First-principles data

Formula; Case; Method; Remark; Result
fluorinated α-Al2O3(0001), with 15.3 bridging F per nm²; etch step *AlF3 + HF(g) → *AlF3-F + H (on 1 O) (HF splitting its H-F bond), 1.37 nm² cell; r2SCAN+rVV10; -; "Al-F distance at the transition state (a bond that the reaction forms) 1.83 Å; scissile F–H bond length in the transition structure 1.31 angstrom; TS imaginary frequency (lower bound) 1069 1/cm"
auricupride (Cu3Au); r2SCAN structure; r2SCAN+SOC; -; v_F (Fermi-surface average) 10.2 ×10⁵ m/s
gaseous Sn(O)Me2; name: dimethyloxotin; binary-encounter-Bethe (BEB) theory on Hartree-Fock orbitals with an ωB97M-V threshold; not checked against measurements; "ionization rate constant K_iz for Maxwellian electrons at T_e = 2 eV 5.6e-16 m³/s; ionization rate constant K_iz for Maxwellian electrons at T_e = 3 eV 3.5e-15 m³/s; ionization rate constant K_iz for Maxwellian electrons at T_e = 5 eV 1.9e-14 m³/s; ionization rate constant K_iz for Maxwellian electrons at T_e = 10 eV 8.9e-14 m³/s"
Mg in place of one Si atom 3.1 Å below the Ni-terminated δ-Ni2Si(100) surface; axes b < a < c; BEEF-vdW on rescaled rev-vdW-DF2 geometries; the same calculation in rev-vdW-DF2 missed its lab check on pure metals; E_seg (vs. equivalent site 3.5 Å deep, negative when this site is preferred) 0.09 eV